DFT results

Ta2NbWS8 [Pmm2, No. 25], V_Ta^× (site 2 of 2), 24-atom cell, from the pure elements by rVV10 → energy of formation 4.97 eV
Ba3Ag2Sn2 (010) surface [C2/m, No. 12], 12.4 Å film by HSE12 → work function 2.59 eV